Simulation summary

| formula | space group | system | functional | remark | result |
|---|---|---|---|---|---|
| monoclinic HfO2 | P21/c | F on O's site next to Sc on Hf's site, charge +1, spin 1/2, on the O site with 3 Hf at a mean 2.08 Å, about C1 symmetry, nucleus: Hf with 7 O at 2.04 to 2.23 Å, 2.23 Å from the atom with the most spin | HSE06 hybrid DFT | - | net spin within the atom's Voronoi cell -0.013 electrons; p-orbital spin population in the atom's PAW sphere -0.001 electrons; atomic d spin population ρd (PAW sphere) -0.012 electrons |
| an O vacancy with added F near the interface of Al2O3 on As-terminated GaAs(001) | - | 1.8 Å into the amorphous Al2O3 from interface 1, the upper As-terminated (001) face of GaAs against Al2O3 | TASK | one site in one model; shallow levels aren't counted; includes a wider rearrangement of the stack; its depth differs with its charge | equilibrium trap charge state with the Fermi level at Ev of GaAs 1 e; charge state with the lowest formation energy for EF at the CBM of GaAs -1 e |
| the reaction HfCpCl3(g) → 1/4 HfC(s) + 7/2 C(s) + 3/4 HfCl4(g) + 5/4 CH4(g) | - | - | r2SCAN+rVV10//rev-vdW-DF2 | this method missed its lab check, putting depositions too far uphill | ZPE-uncorrected reaction energy (electronic energies only) -1.40 eV; reaction free energy at 200 °C with each gas at 1 bar -1.96 eV; reaction free energy at 300 °C with each gas at 1 bar -2.06 eV; reaction free energy at 400 °C with each gas at 1 bar -2.15 eV |
| aqueous oxidation of the Ge-H bond of GeH2(SiH3)-H (a SiGe cluster model) by H2O2 with NH3 | - | 1 mol dm⁻³ preassociated etchant, 3 further water molecules treated explicitly, oxidation in one elementary step | r2SCAN-D4/SMD//B3LYP-D4 | this method missed its lab check | ΔG of the reactant complex vs. separated reactants (25 °C) 27.8 kJ/mol; ΔG‡ relative to separated reactants for Ge-O bond formation, H-O bond formation, Ge-H bond breaking, O-O bond breaking and H transfer, 25 °C 96.7 kJ/mol; ΔG of the product complex vs. separated reactants (25 °C) -327.8 kJ/mol |
| the aqueous reaction H2O + H16Ge10 (SMILES [GeH2]1[GeH]2[GeH2][GeH]3[GeH2][GeH]1[GeH2][GeH]([GeH2]2)[GeH2]3) → H18Ge10O (SMILES [OH][GeH2][GeH]1[GeH2][GeH]2[GeH2][GeH2][GeH2][GeH]([GeH2]1)[GeH2]2) | - | undissociated molecules at 1 mol/L in pure water, no explicit solvent | ωB97M-V/SMD//B3LYP-D4 | checked against only a few measurements | ΔG at 25 °C 48.0 kJ/mol; ΔrE (electronic) 24.8 kJ/mol |
| 5-fold site on the ScF3(100) surface | - | reaction Sc(THF)* + THF(g) → Sc(THF)2* at a top Sc atom (originally bonded to 5 F), surface area of 1.62 nm² per cell | r2SCAN+rVV10 | not checked against measurements; a state may be metastable; includes a rearrangement of the surface | reaction energy of the ligand uptake step -0.13 eV |
| ZrO2 (polar orthorhombic, No. 29) doped with La and Mo on 12.5% and 6.25% of the cation sites respectively | - | zero stress, one Zr26La4Mo2O64 special quasirandom structure (SQS) | r2SCAN+rVV10 | - | volume/cation 35.53 Å3; mean polar displacement of the anions from their fluorite sites 0.248 angstrom |
| amorphous In-Zn oxide (In:Zn = 1:3) | - | In atom (bonded to 5 O; 3.64 Å from the defect) at an O vacancy holding two H (charge 0; as two H on metals; the missing O was bonded to 4 Zn; nearest metals Zn at 1.7 Å, Zn at 2.0 Å, Zn at 2.5 Å, Zn at 3.1 Å and Zn at 3.4 Å) | HSE06 on r2SCAN geometries | such values missed their lab check, which had only other elements; a learned potential made the glass; includes a lasting rearrangement of the glass | indium-115 quadrupolar coupling C_Q -121 MHz |
| 4H-silicon carbide | - | arsenic–beryllium complex (As(Si)–Be(Si)), 4H polytype, charge 0, spin 1/2, on the hexagonal site of Si and the quasi-cubic site of Si, about C1 symmetry, nucleus: Si with 4 C at 1.86 to 1.90 Å, 1.86 Å from the atom with the most spin, the highest in isotropic coupling's size of 3 such | r2SCAN on HSE06 geometries | - | net spin within the atom's Voronoi cell 0.003 electrons |
| Pd2Al3 | P-3m1 | D513 structure | r2SCAN meta-GGA | - | QTAIM atomic charge of Al at the site neighbouring 5 Pd and 6 Al 1.72 e; QTAIM atomic charge of Pd at the site neighbouring 8 Al and 3 Pd -2.61 e; QTAIM atomic charge of Al at the site neighbouring 6 Pd and 6 Al 1.78 e |
| an O vacancy near the interface of Al2O3 on Al0.25Ga0.75N(0001) | - | 1.7 Å into the amorphous Al2O3 from interface 2, the N face, (000-1), of Al0.25Ga0.75N against Al2O3, total charge +1, reaction: H in the O vacancy → the vacancy + H on a nearby anion | HSE06 hybrid DFT | one path at one site in one model; the products have a lower arrangement; not checked against measurements | energy difference between final and initial states, E_f − Ei 2.46 eV |
| bare GaN(10-10) | - | ordered monolayer of the phosphonic acid C6H7O3P (R-PO(OH)2 → RPO3H* + H*, R = phenyl, H* on a surface anion) | optB88-vdW on rev-vdW-DF2 geometries | not checked against measurements; a small difference, which magnifies errors; at one density or more, protons moved, so the layer isn't quite the equation's product | incremental reaction energy per added molecule (2.43 → 3.04 nm⁻², negative if exothermic) -6.2 eV; incremental reaction energy per added molecule (3.04 → 4.06 nm⁻², negative if exothermic) -2.4 eV |
| hydroxylated m-ZrO2(-111) surface bearing 2.3 terminal and 2.3 bridging OH plus 2.3 H2O per nm² | - | reaction O-H* + SiH(NMe2)3 → O-SiH(NMe2)2* + HNMe2 (first ligand exchange), A = 1.33 nm² per surface cell | rev-vdW-DF2//r2SCAN+rVV10 | r2SCAN+rVV10 missed its lab check on barriers | surface reaction barrier from the adsorbed reactant, E_act 0.49 eV; ΔE‡ measured from the infinitely separated reactants -0.22 eV; reverse barrier from the adsorbed products 1.15 eV; max(Ej − Ei) over all states i and later states j of the reaction path, including the desorbed state 0.49 eV |
| MoS2 monolayer on a polar CuInP2Se6 monolayer | - | 2×2 cell on a 1×1 polar layer, mismatch taken up by the polar layer, as its dipole flips from pointing away from MoS2 to pointing at it | optB86b-vdW | not checked against measurements; sensitive to the choice of valence shells | (E_final − E_initial)/A -1.56 meV Å⁻² |
| Ti | P63/mmc | dissolved Pd | r2SCAN meta-GGA | this method missed its lab check; this route is in doubt | Q_int (equilibrium, from the most stable site) 2.42 eV |
| ordered Hf0.5Zr0.5O2 | No. 7 | fluorine–lanthanum complex (F(O)–La(Hf)), 0 charge state, polar o-phase, Hf and Zr ordered on alternate (001) planes, O site with O–Hf = 2.04–2.13 Å (×2) and O–Zr = 2.17 Å (×1) | r2SCAN meta-GGA | such values missed their lab check, which had only other elements | defect-induced change in the 3d binding energy of one zirconium atom 2.8 Å from the center of the defect (initial-state model, relative to the perfect crystal) 0.07 eV; defect-induced change in the 3d binding energy of one zirconium atom 3.3 Å from the center of the defect (initial-state model, relative to the perfect crystal) -0.19 eV |
| the gas-phase protolysis Hf(N(CH3)2)4 + CH3OH → Hf(N(CH3)2)3(CH3O) + HN(CH3)2 | - | - | ωB97M-V//ωB97X-D3(BJ) | this method missed its lab check on activation energies | activation enthalpy at 298 K relative to the separated reactants on the singlet surface -42.3 kJ/mol |
| amorphous In-Ga oxide (In:Ga = 2:1) | - | O atom (bonded to 2 In and 1 Ga; 3.31 Å from the defect) at interstitial H (charge -1; as H on metal; nearest metals In at 1.9 Å, In at 2.0 Å, In at 2.3 Å, Ga at 3.2 Å and In at 3.3 Å) | r2SCAN meta-GGA | not checked against measurements; a learned potential made the glass; usually not the lowest form at this charge; without the cell's charged background, about 0.2 eV higher per unit of positive charge; with the core hole its sign may differ | O 1s XPS binding energy shift (initial-state approximation) referenced to the mean of all O sites in the defect-free film -0.16 eV; initial-state O 1s core-level shift (CLS) from the same atom's binding energy in the pristine structure -0.16 eV |
| [CdBr(H2O)5]⁺(aq) | - | distorted octahedral coordination, spin singlet | B3LYP-D4/C-PCM with no outer waters | - | max. harmonic vib. freq. 3831 cm-1 |
| vacant Ga site near the interface of pseudomorphic Al0.25Ga0.75N on GaN(0001) | - | Al0.25Ga0.75N side of interface 2, which is the N-polar (000-1) face of GaN, 3.5 Å in, 4 N nearest neighbours | HSE06 hybrid DFT | one site in one model; the defect moves or rebonds away from this site | net spin magnetic moment in charge state +4 1 Bohr magnetons; minimum N–N distance across the vacancy (q = +4) 1.26 angstrom; max. Hirshfeld spin per atom (N, q = +4) 0.75 Bohr magnetons |
| 2L GaSe in the parallel AbbA BccB structure | - | with -2% biaxial strain applied, stacking notation starts at the bottom, capitals mark anions | r2SCAN+rVV10 | not checked against measurements | spacing of the atomic planes bounding the van der Waals gap 3.342 angstrom; electrostatic potential jump from the vacuum below to the vacuum above -17.4 mV; interlayer shear mode (SM) frequency for rigid layers 12.4 cm-1; rigid-layer LBM frequency 24.0 cm-1; V_top − V_bottom (mean electrostatic potential at each layer's atoms) -17.7 mV; interlayer electron transfer (bottom to top) 0.59 ×10¹² cm⁻² |
| amorphous In-Ga-Zn-O (In:Ga:Zn = 2:3:1) | - | Zn atom (bonded to 4 O; 3.26 Å from the defect) at an O vacancy holding one H (charge +1; as H on metal; the missing O was bonded to 2 Ga and 1 Zn; nearest metals Ga at 1.7 Å, Ga at 1.7 Å, Zn at 2.6 Å, Ga at 3.5 Å and Zn at 3.5 Å) | HSE06 on r2SCAN geometries | such values missed their lab check; a learned potential made the glass; includes a lasting rearrangement of the glass; the sign means little, as η is near 1 | zinc-67 quadrupolar coupling C_Q 30.3 MHz |
| regular N atom near the interface of nitrided SiO2 on the polar faces of 4H-SiC | - | 1.0 Å into the 4H-SiC from interface 2, the C face, (000-1), of 4H-SiC against nitrided SiO2, total charge +1, reaction: H in a bond of the channel → H on the interface's N | r2SCAN + harmonic transition-state theory | one path at one site in one model; only H's modes are counted; no tunnelling; not checked against measurements | kH/kD for the reverse reaction at 125 °C 4.5; kH/kD for the reverse reaction at 400 °C 2.5 |
| intermediate of the gas-phase ligand exchange ScCp2Cl + AlCl3 → ScCpCl2 + AlCpCl2 | - | singlet state, after bond formation but before bond cleavage | ωB97M-V//ωB97X-D3(BJ) | not checked against measurements | H − H(separated reactants) at 298 K -77.5 kJ/mol |